DFT results

With PBE, from the optical spectrum, we obtain for Pt2Si2Sr [I4/mmm, tetragonal] (wavelength: 800, thickness: 10) a plasma energy of the free electrons of 5.43 eV.

Calculations on BaPt5 [P6/mmm, hexagonal] with r2SCAN, from the optical spectrum yield a plasma energy of the free electrons of 4.46 eV.

Calculations on Hf2LuRu3Si3 [Amm2, orthorhombic] (wavelength: 633, thickness: 10) with r2SCAN+rVV10, from the optical spectrum yield a plasma energy of the free electrons of 3.84 eV.

Calculations on AsCdSb7 [P3m1, trigonal] with r2SCAN+rVV10, from the optical spectrum yield a plasma energy of the free electrons of 2.80 eV.

With r2SCAN, from the optical spectrum, we obtain for Ac2In4IrTl4 [P4/mmm, tetragonal] (wavelength: 633, thickness: 10) a plasma energy of the free electrons of 4.19 eV.

Calculations on Hf3Re [Immm, orthorhombic] (wavelength: 800, thickness: 10) with PBEsol, from the optical spectrum yield a plasma energy of the free electrons of 4.49 eV.

Calculations on CaIn2Pd [Cmcm, orthorhombic] with r2SCAN, from the optical spectrum yield a plasma energy of the free electrons of 4.86 eV.

Calculations on Ta3N4 [Pm-3m] (wavelength: 633, thickness: 20) with PBE, from the optical spectrum yield a plasma energy of the free electrons of 7.54 eV.

With r2SCAN, from the optical spectrum, we obtain for CaPt [Pm-3m, cubic] a plasma energy of the free electrons of 4.16 eV.

With r2SCAN, from the optical spectrum, we obtain for In3Li2 [I41/amd, tetragonal] a plasma energy of the free electrons of 5.04 eV.

Calculations on MgPt4In4 [R-3m] with r2SCAN, from the optical spectrum yield a plasma energy of the free electrons of 5.70 eV.

With r2SCAN+rVV10, from the optical spectrum, we obtain for YReC [P42/mmc] a plasma energy of the free electrons of 4.12 eV.

With r2SCAN+rVV10, from the optical spectrum, we obtain for Hg9O2 [C2/m, monoclinic] a plasma energy of the free electrons of 3.86 eV.

Calculations on NaCaTa2O6 [Amm2] with r2SCAN+rVV10, from the optical spectrum yield a plasma energy of the free electrons of 2.62 eV.

With r2SCAN+rVV10, from the optical spectrum, we obtain for Ca2AuN [Cmcm] a plasma energy of the free electrons of 1.89 eV.

With r2SCAN+rVV10, from the optical spectrum, we obtain for AsSTh [P4/nmm, tetragonal] a plasma energy of the free electrons of 5.38 eV.

Calculations on Ba2Po5Te [P4/mmm, tetragonal] with r2SCAN, from the optical spectrum yield a plasma energy of the free electrons of 6.39 eV.

With r2SCAN, from the optical spectrum, we obtain for B2Be2CaLu [P-6m2, hexagonal] a plasma energy of the free electrons of 4.86 eV.

Calculations on BaNi2S2 [I4/mmm, tetragonal] with r2SCAN, from the optical spectrum yield a plasma energy of the free electrons of 1.21 eV.

Calculations on HfTaB4 [Immm] with r2SCAN, from the optical spectrum yield a plasma energy of the free electrons of 7.22 eV.

Calculations on BaH8Mg2Rh [Pmmm, orthorhombic] with r2SCAN+rVV10, from the optical spectrum yield a plasma energy of the free electrons of 3.55 eV.

Calculations on PbPd [Pm-3m, cubic] (wavelength: 633, thickness: 10) with PBEsol, from the optical spectrum yield a plasma energy of the free electrons of 7.22 eV.

Calculations on Hg2SrTl [Fm-3m, cubic] (wavelength: 532, thickness: 10) with PBEsol, from the optical spectrum yield a plasma energy of the free electrons of 6.43 eV.

With PBEsol, from the optical spectrum, we obtain for GaLiMg [Pnma, orthorhombic] (wavelength: 350, thickness: 10) a plasma energy of the free electrons of 4.69 eV.